## half-Heusler MgAuSn (#216)
r²SCAN + Boltzmann transport with electron-phonon scattering results
remark: this method missed its lab check on Hall coefficients for a constant mean free path
ordinary weak-field Hall coefficient at 295 K (negative if electron-like): 2.92 ×10⁻¹⁰ m³/C
phonon-limited Hall mobility at 295 K: 40 cm²/(V s)

## CsK2 (P63/mmc), r2SCAN structure
PBEsol + Boltzmann transport with a constant mean free path results
remark: the same calculation in r2SCAN missed its lab check
ordinary weak-field Hall coefficient at 295 K (negative if electron-like) (field along a): -7.02 ×10⁻¹⁰ m³/C
ordinary weak-field Hall coefficient at 295 K (negative if electron-like) (field along c): 0.313 ×10⁻¹⁰ m³/C
ordinary weak-field Hall coefficient at 295 K (negative if electron-like) (averaged over directions): -4.58 ×10⁻¹⁰ m³/C

## Ti4P3 (I-43d), r2SCAN structure
LAK + Boltzmann transport with a constant relaxation time results
remark: the same calculation in r2SCAN missed its lab check on Hall coefficients for a constant mean free path
ordinary weak-field Hall coefficient at 295 K (negative if electron-like): -2.05 ×10⁻¹⁰ m³/C

## CsCl-type TiFe, r2SCAN structure
LAK + Boltzmann transport with a constant relaxation time results
remark: the same calculation in r2SCAN missed its lab check on Hall coefficients for a constant mean free path
ordinary weak-field Hall coefficient at 295 K (negative if electron-like): 8.63 ×10⁻¹⁰ m³/C